Crystal  Space group  Case  Functional  Remark  Result
L12 NbRh3  -  Na replacing Nb (NaNb), 12.5% Na-doped  MS-B86bl  -  density of states within about 0.4 eV of the Fermi energy 0.637 states/eV per atom
Pd2Au3AgIn3  P-62m  neutral Au vacancy, 27-atom cell, from the pure elements  DFT-PBEsol  -  formation energy 0.42 eV
Cu3VSe2Te2  No. 35  neutral missing Cu atom (Va(Cu)) (site 1 of 2), 32-atom supercell  r²SCAN+rVV10  -  theoretical widest gap in the density of states around EF 0.663 eV; theoretical E_gap (HOMO-LUMO) 0.000 eV
RhAu8  No. 139  -  hybrid DFT (HSE06)  doubtful: it includes the strain energy of another functional's geometry  E_form 0.06 eV atom⁻¹
Pd4Ag3Cu  C2/m  Hg substituting for Ag (next to 4 Ag and 8 Pd), 1 in 12  DFT (r2SCAN)  -  density of states within about 0.4 eV of the Fermi energy 0.503 states/eV per atom
Ta4CoP  No. 97  -  HISS  -  density of states within about 0.4 eV of the Fermi energy 0.288 states/eV per atom
HfTaNb2S8  -  Te replacing S (TeS) (next to 2 Nb and 1 Ta) in a sheet, sublattice concentration 1/24  DFT (r2SCAN)  -  energy of substitution 1.09 eV
ScPdGa  P-6m2  -  DFT-PBEsol  -  elastic modulus C13 69.30 GPa; elastic modulus C33 119.6 GPa; elastic modulus C44 37.68 GPa; isotropic Poisson ratio (VRH) 0.334; longitudinal sound velocity vl (polycrystalline) 4.827 km/s; aggregate shear-wave velocity VS 2.412 km/s